[r2SCAN] Al8Zr3Y in P3m1, #156: formation energy = -0.6 eV/atom
[r²SCAN+rVV10] α-V2Cu3O8, Fe(V), substituted fraction x = 1/4: M_tot per cell = 7 Bohr magnetons, largest local magnetic moment (spin contribution) = 0.979 Bohr magnetons
[PBEsol] Rh2UGe2 in P4/nmm, #129, (100) facet, slab thickness = 4.1 Å (remark: not the ground state): work function φ = 3.7 eV
[HSE06] RuTi3 in P4/mmm, #123, (110) facet, slab thickness = 8.6 Å: DOS within ~0.2 eV of E_F = 0.468 states/eV per atom